ordered Ge0.25Si0.75 [Cmcm, no. 63], +4.5% uniaxial strain along [001] by GFN1-xTB (tight binding) -> energy relative to the unstrained cell 14.89 meV/atom, uniaxial stress, positive in tension 4.550 GPa
Y2Ni2BiSb [R3m], -3% biaxial strain in the (0001) plane by PET-OMat-S (machine-learned potential) -> energy relative to the unstrained cell 21.43 meV/atom, mean in-plane stress, positive in tension -5.231 GPa